First-principles data

With optB86b-vdW, we obtain for orthorhombic Pb2(BF4)IF2 (Cmm2, No. 35) a calculated difference between the minimum direct gap and the fundamental band gap of the freestanding monolayer of 0.14 eV, a depth of the highest occupied state below the vacuum level in an isolated layer of 7.83 eV, a work function difference ΔΦ between the two faces of a free-standing layer of 2.15 eV, a calculated band gap increase from bulk to freestanding monolayer of 0.00 eV and a net sheet magnetisation of a free-standing layer of 0 μB per nm².
With r2SCAN+rVV10, we obtain for BeSnF4 (P4/n) a calculated difference between the minimum direct gap and the fundamental band gap of the freestanding monolayer of 0.13 eV, a depth of the highest occupied state below the vacuum level in an isolated layer of 6.78 eV, a work function difference ΔΦ between the two faces of a free-standing layer of 0.00 eV, a calculated band gap increase from bulk to freestanding monolayer of 0.98 eV and a net sheet magnetisation of a free-standing layer of 0 μB per nm².
With r2SCAN+rVV10, we obtain for monoclinic aluminum oxyhydroxide (AlO(OH)) (P21, No. 4) a calculated difference between the minimum direct gap and the fundamental band gap of the freestanding monolayer of 0.21 eV, a depth of the highest occupied state below the vacuum level in an isolated layer of 7.86 eV, a work function difference ΔΦ between the two faces of a free-standing layer of 0.00 eV, a calculated band gap increase from bulk to freestanding monolayer of 0.48 eV and a net sheet magnetisation of a free-standing layer of 0 μB per nm².
Calculations on trigonal AlZrO2N (P3m1, No. 156) with rev-vdW-DF2 yield a calculated difference between the minimum direct gap and the fundamental band gap of the freestanding monolayer of 0.00 eV, a depth of the highest occupied state below the vacuum level in an isolated layer of 6.04 eV, a work function difference ΔΦ between the two faces of a free-standing layer of 2.09 eV, a calculated band gap increase from bulk to freestanding monolayer of -0.61 eV and a net sheet magnetisation of a free-standing layer of 0 μB per nm².
With r2SCAN+D4, we obtain for YOCl (R-3m) (orbitals: Cl O Y) a calculated difference between the minimum direct gap and the fundamental band gap of the freestanding monolayer of 0.34 eV, a depth of the highest occupied state below the vacuum level in an isolated layer of 8.32 eV, a work function difference ΔΦ between the two faces of a free-standing layer of 0.00 eV, a calculated band gap increase from bulk to freestanding monolayer of 0.09 eV and a net sheet magnetisation of a free-standing layer of 0 μB per nm².
Calculations on ZrNBr (Pmmn) with r2SCAN+D4 yield a calculated difference between the minimum direct gap and the fundamental band gap of the freestanding monolayer of 0.00 eV, a depth of the highest occupied state below the vacuum level in an isolated layer of 6.73 eV, a work function difference ΔΦ between the two faces of a free-standing layer of 0.00 eV, a calculated band gap increase from bulk to freestanding monolayer of 0.02 eV and a net sheet magnetisation of a free-standing layer of 0 μB per nm².
Calculations on rhombohedral TlSbP2Se6 (R3, No. 146) with vdW-DF-cx yield a calculated difference between the minimum direct gap and the fundamental band gap of the freestanding monolayer of 0.20 eV, a depth of the highest occupied state below the vacuum level in an isolated layer of 5.49 eV, a work function difference ΔΦ between the two faces of a free-standing layer of 0.27 eV, a calculated band gap increase from bulk to freestanding monolayer of 0.34 eV and a net sheet magnetisation of a free-standing layer of 0 μB per nm².
Calculations on YBiPoSe2 (R3m) with optB86b-vdW yield a calculated difference between the minimum direct gap and the fundamental band gap of the freestanding monolayer of 0.23 eV, a depth of the highest occupied state below the vacuum level in an isolated layer of 5.68 eV, a work function difference ΔΦ between the two faces of a free-standing layer of 1.84 eV, a calculated band gap increase from bulk to freestanding monolayer of 0.46 eV and a net sheet magnetisation of a free-standing layer of 0 μB per nm².